Relaxed structures from a DFT study of C on As's site at the B core of the 30° Shockley partial in BAs (F-43m)

They can include metastable forms and reference structures, such as a clean host or a free molecule. Learned potentials proposed many of the starting structures, and made any amorphous part.

The defect in the dipole's cell (As287B288C, charge -1), relaxed in r2SCAN:
576
Lattice="18.0959 -16.6167 0.8433 17.1672 16.6167 -0.6945 0 0 13.5337" pbc="T T T"
As 10.553 7.952 -0.266
B 12.53 8.635 -0.168
B 24.257 8.634 -0.209
B 14.586 3.102 -0.056
As 14.532 5.174 -0.113
As 20.409 5.152 -0.081
B 16.489 5.86 -0.091
B 22.339 5.869 -0.134
As 16.468 7.932 -0.104
As 22.318 7.93 -0.146
B 18.423 8.619 -0.1
As 12.544 10.719 -0.146
As 18.426 10.691 -0.076
B 14.522 11.396 -0.084
B 20.378 11.38 -0.095
As 18.526 2.402 -0.012
B 20.466 3.071 -0.02
As 14.567 13.472 -0.015
As 20.401 13.452 -0.04
B 16.543 14.165 0.009
As 16.695 -0.354 0.102
As 22.565 -0.342 0.124
B 12.805 0.332 0.078
B 18.642 0.335 0.095
B 22.664 -2.404 0.219
As 10.91 -0.386 0.152
B 10.941 -2.471 0.256
As 24.7 -5.823 0.391
B 9.051 -5.303 0.402
As 9.054 -3.282 0.398
As 26.68 -3.013 0.423
As 7.09 -5.94 0.499
B 26.679 -5.123 0.472
B 5.175 -2.474 0.609
As 5.226 -0.371 0.742
B 28.699 -2.376 0.775
B 3.341 0.353 0.829
As 34.765 -0.356 0.975
B 32.845 0.351 1.024
As 3.544 2.437 1.008
B 5.55 3.115 1.083
As 28.812 -0.297 1.162
As 5.593 5.196 1.157
B 29.098 3.177 1.301
As 29.13 5.226 1.326
B 7.579 5.862 1.32
B 25.247 5.906 1.447
B 9.565 8.666 1.39
As 9.65 2.367 1.5
As 27.16 2.512 1.494
As 11.567 5.171 1.496
As 23.319 5.185 1.543
As 13.518 7.943 1.541
As 25.238 7.954 1.453
B 11.612 3.091 1.564
B 23.355 3.124 1.594
As 17.476 5.167 1.611
B 13.533 5.864 1.558
B 19.423 5.857 1.601
As 19.399 7.925 1.587
B 15.485 8.627 1.583
B 21.344 8.617 1.558
As 15.494 10.703 1.609
As 21.342 10.68 1.576
B 17.458 11.39 1.626
As 8.095 -0.563 1.748
As 15.584 2.408 1.662
As 21.462 2.355 1.69
B 17.53 3.097 1.663
As 17.496 13.465 1.688
B 19.455 14.161 1.679
B 17.744 -13.473 1.847
As 13.755 -0.362 1.803
As 19.672 -0.356 1.808
As 25.317 -0.3 1.782
B 9.907 0.314 1.81
B 15.687 0.338 1.772
As 15.784 -14.174 1.858
As 17.795 -11.399 1.908
B 19.758 -10.706 1.925
B 15.863 -7.944 1.946
As 15.853 -5.876 1.935
B 17.798 -5.179 1.923
As 17.755 -3.112 1.872
B 13.841 -2.433 1.886
B 19.692 -2.418 1.874
B 13.907 -10.701 1.96
As 13.917 -8.639 1.978
As 19.78 -8.628 1.95
B 21.743 -7.935 1.993
As 21.739 -5.852 1.976
B 11.945 -5.212 1.991
As 11.916 -3.144 1.95
As 23.639 -3.019 1.989
B 25.608 -2.351 2.013
B 21.694 0.228 2.015
As 25.692 -8.651 2.14
B 10.02 -7.983 2.08
As 10.015 -5.933 2.086
B 23.684 -5.122 2.054
B 8.07 -2.569 2.08
As 27.673 -5.849 2.209
B 6.118 -5.255 2.215
B 27.095 0.567 2.196
As 6.129 -3.203 2.251
B 29.661 -5.192 2.377
B 6.346 0.318 2.412
As 29.697 -3.112 2.452
B 31.702 -2.442 2.528
As 2.38 -0.361 2.503
B 0.461 0.35 2.552
As 31.878 -0.355 2.699
B 29.992 0.347 2.781
As 6.554 2.388 2.768
As 30.066 2.449 2.932
B 28.154 5.909 3.038
B 8.578 3.032 3.094
B 26.172 3.254 3.146
As 8.578 5.143 3.057
As 26.19 5.267 3.136
As 10.553 7.954 3.118
B 10.556 5.855 3.151
B 22.344 5.871 3.245
As 22.322 7.931 3.236
B 12.529 8.637 3.217
B 24.265 8.625 3.173
As 12.541 10.723 3.24
As 12.625 2.401 3.306
As 24.28 2.395 3.282
B 14.58 3.1 3.329
B 20.466 3.104 3.335
As 14.529 5.173 3.271
As 20.407 5.168 3.289
B 16.487 5.86 3.292
As 16.467 7.933 3.279
B 18.424 8.62 3.283
As 18.429 10.693 3.306
B 14.519 11.398 3.303
B 20.383 11.383 3.287
As 20.416 13.457 3.34
B 24.054 0.223 3.392
B 18.622 0.329 3.446
As 18.53 2.404 3.362
As 14.56 13.475 3.374
B 16.536 14.166 3.398
As 18.698 -14.175 3.526
As 16.69 -0.353 3.467
C 22.486 -0.336 3.455
B 12.747 0.332 3.482
B 14.838 -13.466 3.577
B 20.675 -13.474 3.55
As 14.876 -11.396 3.63
As 20.731 -11.4 3.617
B 16.828 -10.702 3.61
As 16.846 -8.627 3.633
B 18.803 -7.928 3.637
As 18.8 -5.847 3.623
B 14.868 -5.191 3.626
B 20.763 -5.134 3.643
As 14.83 -3.122 3.579
As 20.726 -3.039 3.579
B 10.927 -2.459 3.644
B 16.764 -2.424 3.551
B 22.604 -2.052 3.556
As 10.813 -0.393 3.557
B 22.708 -10.716 3.679
As 10.998 -8.66 3.746
As 22.731 -8.631 3.7
B 12.939 -7.955 3.681
As 12.93 -5.892 3.671
B 24.703 -7.937 3.795
As 24.705 -5.835 3.761
B 9.027 -5.239 3.792
As 9.016 -3.172 3.79
As 26.689 -3.025 3.8
As 7.089 -5.935 3.883
B 26.684 -5.129 3.852
B 5.205 -2.478 3.989
B 27.157 0.552 4.007
B 28.722 -2.394 4.138
As 5.34 -0.39 4.101
B 3.412 0.343 4.183
As 34.74 -0.356 4.38
As 28.938 -0.319 4.42
B 32.815 0.35 4.431
As 3.557 2.431 4.382
B 5.556 3.109 4.455
As 5.598 5.193 4.534
B 29.116 3.185 4.648
As 27.192 2.501 4.723
As 29.136 5.231 4.698
B 7.582 5.861 4.7
B 21.682 0.23 4.845
B 9.565 8.667 4.775
As 9.624 2.357 4.889
B 11.599 3.082 4.95
As 11.561 5.165 4.88
As 23.319 5.187 4.932
B 13.53 5.86 4.942
B 25.245 5.911 4.857
As 13.517 7.94 4.923
As 25.238 7.957 4.854
B 21.343 8.615 4.94
As 25.432 -0.294 4.974
As 15.587 2.409 5.041
As 21.461 2.356 4.991
B 17.532 3.097 5.037
B 23.352 3.127 4.966
As 17.477 5.167 4.991
B 19.424 5.856 4.978
As 19.398 7.924 4.971
B 15.485 8.624 4.966
As 15.496 10.7 4.991
As 21.338 10.677 4.962
B 17.461 11.388 5.008
As 19.664 -0.353 5.116
B 15.698 0.338 5.138
As 17.501 13.463 5.067
B 19.462 14.16 5.057
As 15.777 -14.174 5.247
B 17.74 -13.472 5.235
B 19.694 -2.415 5.245
As 13.773 -0.361 5.168
B 9.8 0.302 5.248
As 17.793 -11.398 5.292
B 13.91 -10.698 5.339
B 19.757 -10.704 5.309
As 19.78 -8.626 5.332
B 15.864 -7.942 5.329
As 15.853 -5.875 5.318
B 17.798 -5.179 5.305
As 11.92 -3.145 5.327
As 17.757 -3.111 5.256
As 23.66 -3.015 5.303
B 13.844 -2.433 5.264
As 13.919 -8.636 5.36
B 21.745 -7.932 5.373
As 10.017 -5.935 5.45
As 21.744 -5.847 5.35
B 11.947 -5.212 5.369
B 23.696 -5.122 5.398
B 25.636 -2.337 5.391
As 25.693 -8.652 5.52
B 10.021 -7.984 5.452
B 8.043 -2.562 5.548
As 27.671 -5.848 5.594
B 6.113 -5.261 5.602
As 6.115 -3.211 5.651
B 29.656 -5.186 5.766
As 29.688 -3.101 5.846
B 31.686 -2.435 5.918
As 8.036 -0.558 5.912
As 2.411 -0.361 5.863
B 6.233 0.336 5.853
B 0.492 0.35 5.915
As 31.792 -0.342 6.108
B 29.838 0.38 6.196
As 6.528 2.4 6.162
As 30.021 2.462 6.318
As 8.573 5.144 6.443
B 28.169 5.907 6.419
B 8.568 3.037 6.481
B 26.261 3.113 6.514
As 26.237 5.196 6.51
B 10.554 5.854 6.535
As 10.553 7.952 6.5
As 24.342 2.432 6.649
B 22.34 5.868 6.626
As 22.318 7.93 6.62
B 12.53 8.635 6.599
B 24.257 8.634 6.556
As 12.545 10.719 6.62
As 22.565 -0.347 6.746
B 24.507 0.37 6.733
As 12.635 2.402 6.685
As 18.526 2.401 6.738
B 14.586 3.102 6.709
B 20.469 3.064 6.691
As 20.412 5.148 6.66
As 14.532 5.174 6.653
B 16.49 5.86 6.674
As 16.468 7.932 6.663
B 18.424 8.618 6.667
As 18.426 10.691 6.691
B 14.523 11.396 6.682
B 20.378 11.38 6.672
As 20.401 13.452 6.727
As 16.695 -0.354 6.84
B 12.805 0.332 6.844
B 18.643 0.335 6.804
As 14.569 13.472 6.75
B 16.545 14.165 6.775
As 18.708 -14.175 6.904
B 20.683 -13.476 6.928
B 16.764 -2.424 6.933
As 10.91 -0.385 6.92
B 14.817 -13.472 6.963
As 14.867 -11.4 7.014
As 20.734 -11.401 6.996
B 16.822 -10.708 6.994
As 16.84 -8.635 7.016
B 18.796 -7.941 7.02
As 18.789 -5.868 7.005
B 14.867 -5.189 7.009
B 20.744 -5.173 7.024
As 14.828 -3.119 6.963
As 20.709 -3.1 6.96
B 10.941 -2.471 7.023
B 22.668 -2.401 6.985
B 22.711 -10.719 7.059
As 10.997 -8.653 7.129
As 22.733 -8.631 7.08
B 12.94 -7.954 7.064
As 12.927 -5.89 7.055
As 24.704 -5.829 7.135
B 24.703 -7.935 7.174
B 9.051 -5.303 7.169
B 26.682 -5.123 7.237
As 9.054 -3.282 7.165
As 26.685 -3.012 7.186
As 7.09 -5.939 7.266
B 5.175 -2.474 7.376
B 28.705 -2.375 7.544
As 5.225 -0.371 7.509
B 3.34 0.353 7.595
As 34.768 -0.356 7.738
B 32.85 0.352 7.784
As 3.543 2.437 7.774
B 5.55 3.116 7.849
As 28.849 -0.296 7.926
As 5.593 5.196 7.923
B 29.109 3.183 8.065
As 29.135 5.232 8.091
B 7.579 5.862 8.085
B 25.25 5.909 8.212
As 25.238 7.957 8.219
B 9.566 8.665 8.157
As 9.651 2.367 8.267
As 27.175 2.52 8.256
B 11.613 3.091 8.332
B 23.362 3.12 8.347
As 11.567 5.171 8.263
As 23.322 5.186 8.307
B 13.534 5.864 8.325
As 13.519 7.943 8.308
B 21.345 8.615 8.324
As 21.342 10.679 8.343
As 15.587 2.408 8.425
As 21.441 2.406 8.403
B 17.534 3.094 8.421
As 17.479 5.165 8.374
B 19.429 5.844 8.358
As 19.402 7.918 8.351
B 15.486 8.626 8.35
As 15.494 10.702 8.376
B 17.459 11.389 8.394
B 19.455 14.161 8.446
As 8.096 -0.562 8.517
As 19.614 -0.351 8.518
As 25.395 -0.295 8.513
B 15.7 0.338 8.529
B 21.543 0.34 8.459
As 17.497 13.464 8.456
As 15.786 -14.174 8.622
B 17.745 -13.473 8.612
As 17.759 -3.112 8.637
B 19.704 -2.421 8.63
As 13.763 -0.362 8.567
B 9.908 0.314 8.578
As 17.794 -11.401 8.674
B 13.91 -10.699 8.726
B 19.758 -10.709 8.691
As 13.918 -8.636 8.744
As 19.778 -8.633 8.715
B 15.864 -7.944 8.712
As 15.853 -5.876 8.7
As 21.738 -5.865 8.738
B 17.799 -5.183 8.688
As 11.917 -3.143 8.717
As 23.667 -3.088 8.727
B 13.843 -2.433 8.652
B 10.022 -7.982 8.846
B 21.743 -7.944 8.757
B 11.947 -5.211 8.758
B 23.701 -5.165 8.801
B 8.069 -2.569 8.847
B 25.621 -2.357 8.788
As 25.692 -8.651 8.903
As 10.016 -5.932 8.853
B 27.163 0.568 8.943
As 27.676 -5.852 8.974
B 6.118 -5.256 8.982
As 6.129 -3.203 9.018
B 29.664 -5.193 9.144
As 29.704 -3.113 9.218
B 6.346 0.318 9.179
B 31.708 -2.442 9.295
As 2.38 -0.361 9.27
B 0.46 0.35 9.319
As 31.9 -0.356 9.464
B 30.024 0.348 9.545
As 6.554 2.389 9.535
As 30.076 2.451 9.697
As 8.577 5.145 9.825
B 28.166 5.92 9.805
B 8.578 3.033 9.861
B 26.205 3.283 9.909
As 26.205 5.287 9.901
B 10.556 5.855 9.918
As 10.553 7.954 9.885
B 24.266 8.624 9.94
As 24.324 2.453 10.046
As 14.532 5.171 10.037
B 22.346 5.867 10.012
As 16.469 7.93 10.046
As 22.322 7.93 10.003
B 12.529 8.637 9.985
B 18.426 8.613 10.05
As 12.542 10.723 10.008
As 12.628 2.401 10.073
As 18.525 2.406 10.129
B 14.584 3.098 10.095
B 20.461 3.094 10.101
As 20.409 5.163 10.056
B 16.49 5.857 10.059
As 18.43 10.689 10.073
B 14.52 11.398 10.071
B 20.383 11.382 10.054
As 14.562 13.474 10.142
As 20.415 13.456 10.107
As 16.695 -0.353 10.233
As 22.481 -0.34 10.226
B 12.755 0.332 10.249
B 18.629 0.337 10.211
B 24.364 0.363 10.156
B 16.537 14.166 10.166
As 18.697 -14.176 10.293
B 14.843 -13.465 10.343
B 20.675 -13.475 10.317
As 14.833 -3.121 10.346
B 16.769 -2.424 10.318
As 10.818 -0.393 10.324
As 14.877 -11.397 10.397
As 20.73 -11.401 10.384
B 16.827 -10.706 10.377
B 22.708 -10.719 10.446
As 16.841 -8.635 10.4
B 12.943 -7.951 10.448
B 18.795 -7.944 10.403
As 12.932 -5.889 10.438
As 18.785 -5.872 10.39
B 14.871 -5.189 10.392
B 20.74 -5.182 10.41
As 20.698 -3.11 10.352
B 10.929 -2.459 10.411
B 22.647 -2.407 10.375
As 11.003 -8.652 10.513
As 22.731 -8.634 10.467
As 24.711 -5.85 10.528
B 24.706 -7.945 10.563
B 9.028 -5.239 10.558
B 26.688 -5.135 10.618
As 9.016 -3.172 10.557
As 26.7 -3.03 10.565
As 7.089 -5.935 10.65
B 5.204 -2.478 10.756
B 27.224 0.562 10.766
B 28.733 -2.393 10.904
As 5.339 -0.39 10.868
B 3.41 0.343 10.951
As 34.744 -0.356 11.15
As 28.981 -0.32 11.184
B 32.821 0.35 11.202
As 3.556 2.431 11.15
B 5.556 3.109 11.222
As 5.597 5.193 11.303
B 29.128 3.19 11.416
As 27.208 2.51 11.488
As 29.141 5.235 11.466
B 7.581 5.862 11.47
B 9.565 8.666 11.543
As 11.561 5.165 11.647
B 25.248 5.911 11.625
As 25.238 7.958 11.622
As 9.625 2.357 11.656
B 11.6 3.082 11.716
B 23.356 3.122 11.745
As 23.319 5.188 11.702
B 13.531 5.859 11.709
As 13.518 7.939 11.69
As 19.401 7.918 11.74
B 15.486 8.623 11.733
B 21.343 8.614 11.708
As 21.338 10.676 11.729
As 25.523 -0.281 11.782
As 15.591 2.408 11.811
As 21.436 2.408 11.813
B 17.535 3.095 11.812
As 17.479 5.165 11.761
B 19.428 5.846 11.754
As 15.496 10.699 11.758
B 17.461 11.387 11.775
As 17.502 13.462 11.835
B 19.462 14.16 11.824
As 13.78 -0.361 11.938
As 19.603 -0.351 11.938
B 15.71 0.338 11.914
B 21.524 0.341 11.936
As 15.779 -14.174 12.015
B 17.741 -13.473 12.003
As 17.756 -3.113 12.026
B 13.846 -2.433 12.031
B 19.7 -2.422 12.025
B 9.801 0.302 12.014
As 17.792 -11.4 12.06
B 13.914 -10.696 12.106
B 19.756 -10.707 12.077
As 13.92 -8.635 12.128
As 19.778 -8.631 12.101
B 15.865 -7.943 12.097
B 21.744 -7.941 12.143
As 15.852 -5.875 12.086
As 21.741 -5.86 12.123
B 11.948 -5.211 12.136
B 17.798 -5.183 12.074
As 11.921 -3.144 12.093
As 23.679 -3.076 12.107
B 10.022 -7.983 12.219
As 10.018 -5.935 12.217
B 23.707 -5.158 12.182
B 25.645 -2.345 12.15
As 25.691 -8.649 12.293
B 8.043 -2.563 12.314
As 27.671 -5.849 12.363
B 6.113 -5.262 12.369
As 6.116 -3.212 12.418
B 29.656 -5.187 12.534
As 29.689 -3.102 12.615
As 2.41 -0.361 12.632
B 6.233 0.336 12.619
B 31.687 -2.435 12.687
As 8.036 -0.558 12.677
B 0.491 0.35 12.685
As 31.794 -0.343 12.882
As 6.528 2.399 12.929
B 29.839 0.379 12.973
As 30.021 2.461 13.09
B 8.568 3.037 13.248
As 8.573 5.145 13.211
B 28.169 5.906 13.187
B 26.26 3.111 13.282
As 26.237 5.194 13.278
B 10.554 5.854 13.302
As 24.341 2.431 13.428
B 24.508 0.368 13.508
As 12.635 2.402 13.452
As 18.708 -14.175 13.673
B 14.817 -13.473 13.732
B 20.683 -13.476 13.696
As 14.826 -3.119 13.731
As 20.705 -3.102 13.739
B 16.762 -2.425 13.706
As 14.867 -11.401 13.783
As 20.734 -11.401 13.765
B 16.822 -10.708 13.762
B 22.711 -10.719 13.828
As 16.84 -8.635 13.784
B 12.939 -7.954 13.832
B 18.795 -7.942 13.788
As 12.927 -5.89 13.823
As 18.787 -5.869 13.774
B 14.866 -5.189 13.778
B 20.743 -5.174 13.794
As 10.996 -8.654 13.897
As 22.732 -8.631 13.852
B 24.701 -7.931 13.952
